WMoGeSi3 (Cm), Ga substituting for Ge, 25% Ga by revTPSS → density of states within about 0.4 eV of the Fermi energy 0.220 states/eV per atom
ScIn2Al3Mg3O12 (Cm, #8) by DFT (PBEsol) → electron band mass 0.35 m_e
ordered NiGe0.5Si0.5 (Pmc21, #26), (010) facet, film thickness 11.2 Å by DFT (PBEsol) → average nearest-neighbor distance 2.283 Å, distance between the top and bottom atomic planes of the slab 9.806 Å, minimum distance between any two atoms 2.218 Å
chalcopyrite CuGaTe2 (I-42d, #122), (110) facet, film thickness 8.5 Å by DFT (PBEsol) → average nearest-neighbor distance 2.531 Å, distance between the top and bottom atomic planes of the slab 6.991 Å, minimum distance between any two atoms 2.473 Å
AlGaP2 (Pmmn), (001) surface, 14.4 Å film by PET-OMAD-S (machine-learned potential) → surface formation energy 0.75 J/m²
6H-SiC (P63mc, #186), phosphorus atom occupying a carbon lattice site (PC) (site 2 of 3), site fraction 1/24 by DFT (PBE) (remark: doubtful) → substitution energy 2.58 eV
ordered Hf0.5Zr0.5Si, (010)-oriented film, thickness ≈ 11 Å, indices referred to the ordered cell, Ti substituted for the outermost Zr by r2SCAN meta-GGA → density of states within about 0.2 eV of the Fermi energy 0.481 states/eV per atom, spin polarisation near the Fermi level -11.23 %, maximum site-projected spin moment 0.771 μ_B
Bi3SbTe6 (Cm, #8), 2D sheet, 1L nanosheet by DFT-LDA → ionisation energy 5.42 eV
w-InN, (11-20) facet, film thickness 3.6 Å by PBE+D3 → computed direct band gap 1.315 eV [experiment: bulk InN (wurtzite, P63mc): band gap 0.7 eV (298 K, approximate)]
Ti2CoAuGe2 (Pmn21, #31) by DFT (PBEsol) (remark: doubtful) → Voigt–Reuss–Hill shear modulus 72.95 GPa, Hill-averaged Young's modulus 191.2 GPa, Voigt-Reuss-Hill Poisson ratio ν_VRH 0.310, polycrystalline longitudinal sound velocity 5.334 km/s, aggregate shear-wave velocity VS 2.797 km/s, Debye temperature derived from elastic moduli 379.8 K
ordered Hf0.25Zr0.5Ti0.25O2 (Amm2, #38) by PET-MAD-S 1.6 (machine-learned potential) (remark: doubtful: the cell and its end members may not have kept one structure) → mixing enthalpy with respect to Amm2 HfZr3O8 and Amm2 HfTi3O8 30.13 meV atom⁻¹
Nb2Ti2CN3 (I4/mmm, #139) by MACE-MPA-0 (machine-learned potential) → Voigt–Reuss–Hill shear modulus 149.5 GPa, Hill-averaged Young's modulus 381.1 GPa, frequency of the highest optical mode at Γ in the computed cell 643.0 cm⁻¹, mixing enthalpy with respect to P4/mmm NbTiN2 and P4/mmm NbTiC2 -18.75 meV atom⁻¹, Voigt-Reuss-Hill Poisson ratio ν_VRH 0.274, polycrystalline longitudinal sound velocity 8.422 km/s
chalcopyrite AgAlSe2, (110) facet, film thickness 6.3 Å by HSE06@PBE → ionisation energy 6.50 eV
ordered In0.5Al0.5P0.5Sb0.5 (P3m1, #156), (11-20) facet, film thickness 6.4 Å by r2SCAN+D3(BJ) → electron affinity 4.61 eV
marshite (CuI), tellurium atom occupying an iodine lattice site (TeI), site fraction 1/16 by DFT-LDA → computed largest spacing between adjacent energy levels near the Fermi level 0.998 eV, computed E_LUMO − E_HOMO 0.000 eV [experiment: undoped CuI (F-43m): band gap 2.94 eV (300 K, direct)]
ordered In0.6Ga0.4Sb (R3m, #160), cadmium atom occupying an indium lattice site (CdIn) (site 3 of 3), 16.7% Cd substitution by DFT (PBEsol) → a 4.474 Å, c 55.41 Å, ⟨d⟩ from the doped site to its 4 NNs 2.786 Å, lattice volume change on a per-atom basis -0.638 %